Calculated properties

| compound | symmetry | method | density of states within about 0.4 eV of the Fermi energy [states/eV per atom] |
|---|---|---|---|
| Y4LuP5 | I4/m | HSE06 | 0.059 |